DFT results

When Sc at the Σ11 (113)[1-10] symmetric tilt grain boundary in fcc Cu (substituting on the most compressed Cu site, one solute atom per 0.85 nm²) is calculated with r2SCAN meta-GGA (remark: this method missed its lab check), the segregation energy ΔE_seg from a bulk Cu substitutional site (negative if bound) is 0.03 eV.